formula	theory	remark	result
monoclinic MoO2(10-1) grown on antifluorite Na2Te(110), fit 2	r2SCAN+rVV10	this method failed a lab check: work of separation	ideal work of separation (W_sep) 0.586 J/m²
rock-salt LiF(100) grown on cubic CeO2(111)	r2SCAN+rVV10	-	ideal work of separation (W_sep) 0.434 J/m²; shortest nearest-neighbor distance across the interface 2.05 Å; interface dipole Δ -0.375 eV
trigonal MgCl2(0001) grown on cubic KCl(100)	r2SCAN+rVV10	-	ideal work of separation (W_sep) 0.166 J/m²; shortest nearest-neighbor distance across the interface 3.54 Å; interface dipole Δ -0.0461 eV
F-43m BP(110) on P42/mnm SnO2(100), fit 3	r2SCAN+rVV10	-	ideal work of separation (W_sep) 2.76 J/m²; shortest nearest-neighbor distance across the interface 1.39 Å; interface dipole Δ -0.462 eV
Pnma Mg2SiO4(010) on R3m InGaZnO4(11-20)	r2SCAN+rVV10	-	ideal work of separation (W_sep) 1.41 J/m²; shortest nearest-neighbor distance across the interface 1.87 Å; interface dipole Δ -0.204 eV
tetragonal BaNb7O9(001) grown on cubic SrO(100)	r2SCAN+rVV10	this method failed a lab check: work of separation	ideal work of separation (W_sep) 1.07 J/m²
rock-salt LiF(100) grown on hexagonal LaBr3(10-11)	r2SCAN+rVV10	-	ideal work of separation (W_sep) 0.184 J/m²; shortest nearest-neighbor distance across the interface 2.32 Å; interface dipole Δ -1.79 eV
cubic RbF(100) grown on rhombohedral NaErS2(10-14)	r2SCAN+rVV10	-	ideal work of separation (W_sep) 0.733 J/m²; shortest nearest-neighbor distance across the interface 2.23 Å; interface dipole Δ -3.49 eV